Within r²SCAN on r²SCAN+rVV10 geometries, a C atom (in C6H16HfN2; bonded to 2 H, N and C; C-N 1.45 Å, C-C 1.53 Å) of the adsorbed product of the step O-H* + O-Hf(NEtMe)3* → (O)2Hf(NEtMe)2* + HNEtMe (earlier: Hf(NEtMe)4 binds at O-H and loses NEtMe as HNEtMe) on hydroxylated α-Al2O3(0001), with 15.3 bridging OH per nm² (coverage 0.73 per nm²) (remark: the product may have lower forms) is found to have an initial-state Bader charge of C (no core hole) of 0.44 e, a q$_{Bader}$(C) with the core hole (hole charge included) of -0.72 e and an adsorbate's uptake of Bader electrons in response to core ionisation (overstates the charge transfer) of 0.15. Within r²SCAN on r²SCAN+rVV10 geometries, a C atom (in C3H9Si; bonded to 3 H and Si; one of 3 alike) of the adsorbed product of the step O-H* + SiMe3(NMe2) → O-SiMe3* + HNMe2 on (111)-oriented silicon with its outermost atoms capped 1:1 by OH (surface coverage 0.87 nm⁻²) (remark: an idealized termination; the product may have lower forms) is found to have an initial-state Bader charge of C (no core hole) of -0.76 e, a q$_{Bader}$(C) with the core hole (hole charge included) of -1.43 e, an adsorbate's uptake of Bader electrons in response to core ionisation (overstates the charge transfer) of 0.09 and a CLS_max − CLS_min for C 1s over like atoms (initial state) of 0.33 eV. A C atom (bonded to 2 H, N and C; one of 2 alike) of gaseous ethylenediamine (free molecule) was studied in r²SCAN on r²SCAN+rVV10 geometries, where its initial-state Bader charge of C (no core hole) equals 0.40 e, its q$_{Bader}$(C) with the core hole (hole charge included) equals -0.75 e and its CLS_max − CLS_min for C 1s over like atoms (initial state) equals 0.09 eV. Within r²SCAN on r²SCAN+rVV10 geometries, a C atom (bonded to H and 2 C; one of 5 alike) of intact adsorbed aniline on clean (001) face of HfO$_{2}$ in the monoclinic phase (surface coverage 0.95 nm⁻²) (remark: the surface is metastable, as it has a lower form) is found to have an initial-state Bader charge of C (no core hole) of 0.04 e, a q$_{Bader}$(C) with the core hole (hole charge included) of -1.24 e, an adsorbate's uptake of Bader electrons in response to core ionisation (overstates the charge transfer) of 0.10 and a CLS_max − CLS_min for C 1s over like atoms (initial state) of 0.16 eV. A C atom (in CH3; bonded to 3 H, and to O of the surface) of reacted SiMe3(NMe2) (split into C4H12NSi (on Ir and O) and CH3 (on O)) on Ir(111) surface with a 1/4 ML (2×2) oxygen overlayer in fcc hollow sites (surface coverage 0.98 nm⁻²) was studied in r²SCAN on r²SCAN+rVV10 geometries (remark: other products may be lower), where its initial-state Bader charge of C (no core hole) equals 0.40 e, its q$_{Bader}$(C) with the core hole (hole charge included) equals -0.64 e and its adsorbate's uptake of Bader electrons in response to core ionisation (overstates the charge transfer) equals 0.81. A C atom (in CH3Al; bonded to 3 H and Al) of reacted AlHMe2 (split into CH4Al (on O and Ru) and CH3 (on Ru)) on Ru(0001) slab with an ordered (2×2) overlayer of O adatoms in threefold hcp positions (¼ monolayer) (surface coverage 0.99 nm⁻²) was studied in r²SCAN on r²SCAN+rVV10 geometries (remark: other products may be lower; the hole is probably overscreened in this small cell), where its q$_{Bader}$(C) with the core hole (hole charge included) equals -1.38 e and its adsorbate's uptake of Bader electrons in response to core ionisation (overstates the charge transfer) equals 0.49. Within r²SCAN on r²SCAN+rVV10 geometries, a C atom (bonded to H, 2 C and Ru; one of 7 alike) of intact adsorbed Ru(EtCp)2 on bare monoclinic ZrO2(-111) (coverage 0.75 per nm²) is found to have an initial-state Bader charge of C (no core hole) of -0.10 e, a q$_{Bader}$(C) with the core hole (hole charge included) of -1.21 e, an adsorbate's uptake of Bader electrons in response to core ionisation (overstates the charge transfer) of 0.09 and a CLS_max − CLS_min for C 1s over like atoms (initial state) of 0.18 eV. A C atom (bonded to 2 H and 2 C, and to Mo of the surface) of intact adsorbed butanal on adsorbate-free Mo (110) facet (surface coverage 0.89 nm⁻²) was studied in r²SCAN on r²SCAN+rVV10 geometries, where its initial-state Bader charge of C (no core hole) equals -0.06 e, its q$_{Bader}$(C) with the core hole (hole charge included) equals -1.08 e and its adsorbate's uptake of Bader electrons in response to core ionisation (overstates the charge transfer) equals 0.56. A C atom (bonded to H and 2 O) of gaseous formic acid (HCOOH) (free molecule) was studied in r²SCAN on r²SCAN+rVV10 geometries, where its initial-state Bader charge of C (no core hole) equals 1.64 e and its q$_{Bader}$(C) with the core hole (hole charge included) equals 0.56 e. Within r²SCAN on r²SCAN+rVV10 geometries, a C atom (bonded to H, 2 C and Mn; C-C 1.41 to 1.43 Å, C-Mn 2.14 Å; one of 2 alike) of gaseous tricarbonyl(methylcyclopentadienyl)manganese (Mn(MeCp)(CO)3) (free molecule) is found to have an initial-state Bader charge of C (no core hole) of -0.13 e and a q$_{Bader}$(C) with the core hole (hole charge included) of -1.22 e. A C atom (in CO2; bonded to 2 O, and to O of the surface) of reacted CO2 (turned into CHO3 (with OH from the slab, on In and Zn)) on amorphous InGaZnO4 with 6.9 OH per nm² (coverage 0.86 per nm²) was studied in r²SCAN on r²SCAN+rVV10 geometries (remark: one small patch, and a learned potential made the glass; the surface is metastable, as it has a lower form; other products may be lower; less sure, as electrons probably drifted into a level that the hole pulls down), where its q$_{Bader}$(C) with the core hole (hole charge included) equals 0.99 e and its adsorbate's uptake of Bader electrons in response to core ionisation (overstates the charge transfer) equals 0.94. A C atom (bonded to O and Mo, and to Co of the surface) of intact adsorbed Mo(CO)6 on clean Si-Co-Si trilayer-terminated CoSi$_{2}$(111) (surface coverage 0.91 nm⁻²) was studied in r²SCAN on r²SCAN+rVV10 geometries (remark: at best metastable, as a reacted form is lower), where its initial-state Bader charge of C (no core hole) equals 0.30 e, its q$_{Bader}$(C) with the core hole (hole charge included) equals -0.39 e and its adsorbate's uptake of Bader electrons in response to core ionisation (overstates the charge transfer) equals 1.15. Within r²SCAN on r²SCAN+rVV10 geometries, a C atom (in C6H16N, which has no bond to the surface; bonded to 2 H, N and C; one of 3 alike) of reacted NEt3 (turned into C6H16N (with H from the slab, with no bond to the surface)) on TiN(111) covered by 2/3 ML O + 1/3 ML OH, both on the N sites that continue the bulk lattice (surface coverage 1.08 nm⁻²) (remark: an idealized termination; other products may be lower; the hole is probably overscreened in this small cell; a charge-transfer final state, so the main line may lie higher) is found to have a q$_{Bader}$(C) with the core hole (hole charge included) of -0.79 e and an adsorbate's uptake of Bader electrons in response to core ionisation (overstates the charge transfer) of 0.60. A C atom (in CH2O; bonded to 2 H and O, and to N of the surface) of reacted HCHO (turned into CH4NO (with NH2 from the slab, on Si)) on β-Si3N4(0001) with 6.0 NH2 and 6.0 NH per nm² (coverage 0.67 per nm²) was studied in r²SCAN on r²SCAN+rVV10 geometries (remark: other products may be lower), where its initial-state Bader charge of C (no core hole) equals 0.95 e, its q$_{Bader}$(C) with the core hole (hole charge included) equals -0.21 e and its adsorbate's uptake of Bader electrons in response to core ionisation (overstates the charge transfer) equals 0.75. A C atom (in C7H13N2Zr; bonded to H, 2 C and Zr; one of 5 alike) of the adsorbed product of the step O-Zr(C5H5)(NMe2)2* + NH3 → O-Zr(C5H5)(NH2)(NMe2)* + HNMe2 (earlier: ZrCp(NMe2)3 binds at O-H and loses NMe2 as HNMe2) on α-cristobalite SiO$_{2}$(101) slab with single (Q3) silanols at a coverage of 4.9 nm⁻² (surface coverage 0.61 nm⁻²) was studied in r²SCAN on r²SCAN+rVV10 geometries (remark: the product may have lower forms), where its initial-state Bader charge of C (no core hole) equals -0.24 e, its q$_{Bader}$(C) with the core hole (hole charge included) equals -1.29 e, its adsorbate's uptake of Bader electrons in response to core ionisation (overstates the charge transfer) equals 0.10 and its CLS_max − CLS_min for C 1s over like atoms (initial state) equals 0.19 eV. Substitutional C solute on the In site at the (0001) deformation fault (I2) in InN (P6$_{3}$mc) (defect charge of +1) was studied in r2SCAN meta-GGA, where its Bader charge on C at the site closest to the fault plane equals 1.19 e, its distance between carbon and its closest atom, for C on the site nearest the fault plane equals 1.415 Å, its Bader charge on C in the bulk-like region far from the fault equals 1.22 e and its C nearest-neighbour distance far from the fault plane equals 1.397 Å.